crystal	space group	system	theory	result
Os3VZrSc	P4mm	partner: MgO(001)	r2SCAN+rVV10	r2SCAN+rVV10 work of adhesion to MgO(001) 2.78 J m-2
Al7Zn3Re20	Cmmm	-	r2SCAN+rVV10	r2SCAN+rVV10 work of adhesion to MgO(001) 2.82 J m-2; r2SCAN+rVV10 wetting ratio with MgO(001) 0.49